Simulation summary

Sr2YBiO6 (P21/c), at 300 K by DFT (r2SCAN) -> lattice thermal conductivity (a) 3.5 W/(m K), lattice thermal conductivity (b) 3.3 W/(m K), lattice thermal conductivity (c) 3.6 W/(m K)
Mg2SnO4 (Pbam), at 600 K by DFT (r2SCAN) -> lattice thermal conductivity 5.0 W/(m K), isotopically pure lattice thermal conductivity 5.0 W/(m K), lattice thermal conductivity in 100 nm grains 4.1 W/(m K), lattice thermal diffusivity 1.4 mm²/s, isochoric heat capacity 3.45 MJ/(m³ K), heat capacity weighted anharmonic linewidth percent of frequency 4.6
Ac2SiI2 (R-3m), at 300 K by r2SCAN+rVV10 -> lattice thermal conductivity 2.8 W/(m K), isotopically pure lattice thermal conductivity 2.8 W/(m K), lattice thermal conductivity in 100 nm grains 1.9 W/(m K), lattice thermal diffusivity 2.8 mm²/s, isochoric heat capacity 0.98 MJ/(m³ K), heat capacity weighted anharmonic linewidth percent of frequency 2.1
FeAuO4 (I4_1md), at 300 K by r2SCAN+U -> lattice thermal conductivity 16 W/(m K), isotopically pure lattice thermal conductivity 16 W/(m K), lattice thermal conductivity in 100 nm grains 9.3 W/(m K), lattice thermal diffusivity 5.5 mm²/s, isochoric heat capacity 2.86 MJ/(m³ K), heat capacity weighted anharmonic linewidth percent of frequency 0.98
MoSeS (P-6m2), at 600 K by r2SCAN+rVV10 -> lattice thermal conductivity 23 W/(m K), isotopically pure lattice thermal conductivity 24 W/(m K), lattice thermal conductivity in 100 nm grains 13 W/(m K), lattice thermal diffusivity 11 mm²/s, isochoric heat capacity 2.07 MJ/(m³ K), heat capacity weighted anharmonic linewidth percent of frequency 0.56
Ag2CdZn3Ga2S8 (P1), at 300 K by DFT (r2SCAN) -> lattice thermal conductivity (a) 3.2 W/(m K), lattice thermal conductivity (b) 3.0 W/(m K), lattice thermal conductivity (c) 3.0 W/(m K)
Sr2MnSn2O8 (C2/m), at 600 K by r2SCAN+U -> lattice thermal conductivity 4.7 W/(m K), isotopically pure lattice thermal conductivity 4.7 W/(m K), lattice thermal conductivity in 100 nm grains 3.2 W/(m K), lattice thermal diffusivity 1.7 mm²/s, isochoric heat capacity 2.76 MJ/(m³ K), heat capacity weighted anharmonic linewidth percent of frequency 2.9
In2GaAs3 (I-4m2), at 300 K by r2SCAN+rVV10 -> lattice thermal conductivity (a) 18 W/(m K), lattice thermal conductivity (b) 18 W/(m K), lattice thermal conductivity (c) 13 W/(m K)
LiNbO3-type MnSnO3, at 300 K by r2SCAN+U -> lattice thermal conductivity (a) 11 W/(m K), lattice thermal conductivity (b) 11 W/(m K), lattice thermal conductivity (c) 11 W/(m K)
HgZnSeS (R3m), at 300 K by r2SCAN+rVV10 -> lattice thermal conductivity (a) 2.1 W/(m K), lattice thermal conductivity (b) 2.1 W/(m K), lattice thermal conductivity (c) 0.94 W/(m K)
Cu2MnSiS4 (I-42m), at 600 K by DFT (r2SCAN) -> lattice thermal conductivity (a) 2.6 W/(m K), lattice thermal conductivity (b) 2.6 W/(m K), lattice thermal conductivity (c) 2.3 W/(m K)
Mg2Mo3O8 (P63mc), at 600 K by r2SCAN+U -> lattice thermal conductivity 8.6 W/(m K), isotopically pure lattice thermal conductivity 8.9 W/(m K), lattice thermal conductivity in 100 nm grains 5.9 W/(m K), lattice thermal diffusivity 2.5 mm²/s, isochoric heat capacity 3.44 MJ/(m³ K), heat capacity weighted anharmonic linewidth percent of frequency 2.0